ClGaTe, free-standing 2D crystal | r2SCAN meta-GGA | unit-cell parameter a 4.116 Å | cell parameter along the b axis 5.874 Å | nearest-neighbor distance averaged over all atoms 2.328 Å | height difference Δz between the highest and lowest atoms 5.254 Å
Mn2TeO4 (space group P21/c) | PBE+U | unit-cell parameter a 7.073 Å | cell parameter along the b axis 6.687 Å | c lattice constant 11.39 Å | cell angle beta (conventional cell) 126.9 deg
zinc-blende GaP (space group F-43m) | DFT (PBEsol) | unit-cell parameter a 5.435 Å | density 4.165 g/cm3 | nearest-neighbor distance averaged over all atoms 2.354 Å | distance from gallium to the closest atom in its first coordination shell 2.354 Å | longest Ga–neighbour distance in the first coordination sphere 2.354 Å; vs experimental value: a = 5.44 Å (300 K), density = 4138 kg/m³ (zincblende, 298 K)
rhombohedral GeN4Si2 (space group #160), -1.2% strain applied along the [1-100] axis | DFT (PBE) | unit-cell parameter a 5.588 Å | c lattice constant 13.89 Å | density 4.867 g/cm3 | nearest-neighbor distance averaged over all atoms 1.857 Å | distance from nitrogen to the closest atom in its first coordination shell 1.797 Å | longest N–neighbour distance in the first coordination sphere 1.989 Å